Compound & Space group & System & Functional & Density of states within about 0.4 eV of the Fermi level [states/eV per atom] \\
\hline
In & P6₃/mmc, No. 194 & substitutional tin (Sn_In) (site 2 of 2), 25% Sn & rSCAN & 0.453 \\